Simulation summary

hexagonal Nd(0001)/orthorhombic YCuS2(100) junction; r2SCAN+rVV10; shortest distance across the interface 2.70 Å; interface dipole -0.66 eV
hexagonal Zn(0001) on tetragonal PbTiO3(210); r2SCAN+rVV10 with HSE06 band edges (remark: this method failed a lab check: a barrier's change between two metals on one substrate); electron injection barrier 0.53 eV; hole injection barrier 2.33 eV
PdPb2 on Si(001); r2SCAN with HSE06 band edges (remark: this method failed its lab check); electron injection barrier 0.66 eV; hole injection barrier 0.46 eV
ZnAl2O4(001) covered by W(110); r2SCAN+rVV10 (remark: this method failed a lab check: a work of adhesion's change between two substrates); W_sep 1.22 J m-2; work of adhesion (limited to the metal's work of cohesion) 1.22 J m-2; θc 134 °
P-3m1 Ho2O2Se(01-11) on R-3 MgTiO3(01-12); r2SCAN+rVV10 with HSE06 band edges (remark: 4f levels left out); Ev(Ho2O2Se) - Ev(MgTiO3) 2.54 eV; Ec(Ho2O2Se) - Ec(MgTiO3) 0.23 eV
orthorhombic LaLuO3(100) on cubic antiperovskite Ca3PN(110); r2SCAN+rVV10 with HSE06 band edges; Ev(LaLuO3) - Ev(Ca3PN) -3.61 eV; Ec(LaLuO3) - Ec(Ca3PN) 1.33 eV
orthorhombic Ir2Si(010)/A15 W(100) junction; r2SCAN+rVV10; W_sep 5.88 J m-2; shortest distance across the interface 2.50 Å; V_CPD 0.13 eV
amorphous Mg0.8Si0.2O1.2 on GaN; r2SCAN with hybrid band edges (remark: a learned potential made the glass); valence band offset (VBO, barrier for holes) 1.598 eV
crystalline ReTi on a ZrO2 substrate; r²SCAN (remark: a learned potential made the glass); work function Φ of the detached electrode 4.412 eV; unrelaxed Wad 4.260 J m-2
1L Bi2Te3 in contact with ZrSiTe; r2SCAN+rVV10; work per unit area to rigidly separate the interface 0.301 J m-2; interlayer distance 3.348 Å; WF of the contact 4.891 eV; change in E_vac after adding the 2D layer 0.005 eV
YCu2 on BAs(110); r2SCAN with HSE06 band edges (remark: this method failed its lab check); electron injection barrier 1.53 eV; hole injection barrier 0.23 eV
LaAlxLu1−xO3 (x = 0.75)/KTaxNb1−xO3 (x = 0.75) heterojunction, coherently strained to (001)-oriented LaAl0.75Lu0.25O3; a dielectric-dependent hybrid + SOC (remark: this method failed a lab check: barrier for electrons); Ec(KTa0.75Nb0.25O3) - Ec(LaAl0.75Lu0.25O3) -2.794 eV
orthorhombic CuSe2(001)/monoclinic Pt5Se4(001) junction; r2SCAN+rVV10; W_sep 0.74 J m-2; shortest distance across the interface 2.52 Å; V_CPD -0.13 eV
monoclinic Zn2V2O7(110)/hexagonal BN(0001) junction; r2SCAN+rVV10; W_sep 0.27 J m-2; shortest distance across the interface 2.66 Å; interface dipole 0.19 eV
orthorhombic Ir2Si(001) on trigonal CaCd2As2(0001); r2SCAN+rVV10 with HSE06 band edges (remark: this method failed a lab check: a barrier's change between two metals on one substrate); electron injection barrier 0.66 eV; hole injection barrier 0.25 eV
hexagonal NbSi2(0001)/tetragonal BaTe3(101) junction; r2SCAN+rVV10 (remark: this method failed a lab check: work of separation); W_sep 1.51 J m-2